{"formula": "acetylacetone (enol) adsorbed on α-cristobalite SiO2(101) with 4.9 F per nm²", "case": "coverage 0.61 per nm², intact", "xc": "RPBE-D3//r2SCAN+rVV10", "remark": "not checked against measurements", "adsorption energy (negative if bound) [eV]": -0.47}
{"formula": "SiMe4 adsorbed on Si(111), with one H on each top Si atom", "case": "non-dissociative adsorption, θ = 0.87 nm⁻²", "xc": "RPBE-D3//r2SCAN+rVV10", "remark": "not checked against measurements", "adsorption energy (negative if bound) [eV]": -0.29}